First-principles data

- ScAu$_4$(121) surface (I4/m, #87), ScAu$_4$ termination above ScAu$_4$: r2SCAN half the trace of the surface stress tensor (tensile positive) 2.7 N/m
- hexagonal YMn6Ge6 (P6/mmm), (10-11)-oriented surface, terminated by a half-occupied layer of Y over Ge: r2SCAN half the trace of the surface stress tensor (tensile positive) 0.1 N/m